Compound	Case	Functional	Remark	Stable charge with the Fermi level at the VBM of Si0.75Ge0.25 [e]	Stable charge with the Fermi level at the CBM of Si0.75Ge0.25 [e]
Te on Si's site near the interface of pseudomorphic Si0.75Ge0.25 on Si(001)	2.1 Å into the Si0.75Ge0.25 from interface 1, at a site bonded to 4 Si	TASK	one site in one model; shallow levels aren't counted; includes a wider rearrangement of the stack	2	0.00